Calculated properties

* (1 1 0)-oriented elpasolite-type Cs₂NaAlF₆ surface, 12.1-Å-thick slab: r2SCAN meta-GGA calculated smallest direct gap 6.237 eV
* (112̄0)-oriented HgMgTe₂ surface (space group R3m), 4.6-Å-thick slab: HSE06@PBE calculated smallest direct gap 2.637 eV
* NaLiTe (space group P4/nmm), (100) surface, 9.0 Å film: r2SCAN+rVV10 calculated smallest direct gap 2.458 eV
* (112̄0)-oriented ZnSe surface (space group R3m), 4.0-Å-thick slab: HSE06 hybrid DFT calculated smallest direct gap 3.569 eV [experiment: bulk ZnSe (cubic, F-43m): band gap = 2.67 eV (300 K)]
* (0 1 0)-oriented RbSr₂TaO₅ surface (space group Immm), 9.4-Å-thick slab: r2SCAN meta-GGA calculated smallest direct gap 1.953 eV
* (1 0 0)-oriented InAl₄PSb₄ surface (space group I4̄), 19.2-Å-thick slab: HSE06 hybrid DFT calculated smallest direct gap 1.179 eV
* BaCuAs (space group I4₁md): HSE06 hybrid DFT calculated smallest direct gap 0.730 eV, hole mass (harmonic mean over directions) 0.418 m_e
* (1 0 0)-oriented CuIn₂PSe₂ surface (space group I4̄m2), 10.3-Å-thick slab: HSE12 calculated smallest direct gap 0.792 eV
* Cs2SrZn2Se4 (space group C2/m), (010) surface, 8.5 Å film: HSE06 hybrid DFT calculated smallest direct gap 2.224 eV
* MgLa2SnO6 (space group R-3), (11-20) surface, 8.5 Å film: HSE06 hybrid DFT calculated smallest direct gap 4.295 eV
* CdAt₂ (space group R3̄m), nanosheet, 3 ML: rVV10 calculated smallest direct gap 1.276 eV
* CuBiO₃ (space group P2₁/c): HSE06 hybrid DFT calculated smallest direct gap 2.171 eV
* ZnWO₄ (space group P2₁/c): r2SCAN+rVV10 calculated smallest direct gap 1.033 eV
* (112̄0)-oriented Pb₄CdS₃Se₂ surface (space group R3m), 8.3-Å-thick slab: HSE06 hybrid DFT calculated smallest direct gap 2.287 eV
* HfPt₃S₈ (space group C2/m): HSE06+D3 calculated smallest direct gap 1.782 eV
* HfPt₂S₂Se₄ (space group C2/m), nanosheet, 2 ML: MS-PBEl (remark: doubtful: the cells may differ in a second way, such as a distortion that only some of them made, so their differences needn't come from the stated change) calculated smallest direct gap 1.367 eV
* Ti2Pd2GaBi (space group I-42d), (110) surface, 4.3 Å film: optB88-vdW (remark: doubtful: the gap is so narrow that the bands may be crossed or inverted) calculated smallest direct gap 0.121 eV
* α-cristobalite GeO2 (space group P41212), (101) surface, 12.3 Å film: HISS calculated smallest direct gap 6.150 eV [experiment: bulk GeO2 (rutile, P42/mnm): optical gap = 5.35 eV (direct-allowed transition)]
* (0 1 0)-oriented Sb₂Se₃ surface (space group P2₁/m), 4.0-Å-thick slab: HSE06 hybrid DFT calculated smallest direct gap 2.490 eV [experiment: bulk Sb2Se3 (Pnma): smallest direct gap = 1.22 eV]
* LuSeO3Cl (space group Pnma), (010) surface, 6.8 Å film: HSE06 hybrid DFT calculated smallest direct gap 6.268 eV
* SrAuBi (space group P63mc), (11-20) surface, 7.2 Å film: r2SCAN meta-GGA (remark: doubtful: the gap is so narrow that the bands may be crossed or inverted) calculated smallest direct gap 0.117 eV
* (1 0 0)-oriented Ag₂SnSTe₂ surface (space group Cmc2₁), 6.6-Å-thick slab: TASK calculated smallest direct gap 1.576 eV
* SnGeSSe (space group P2₁/m), nanosheet, 1L nanosheet: DFT-LDA calculated smallest direct gap 1.002 eV
* (112̄0)-oriented BaCdOS surface (space group P6₃mc), 6.3-Å-thick slab: HSE06 hybrid DFT calculated smallest direct gap 3.104 eV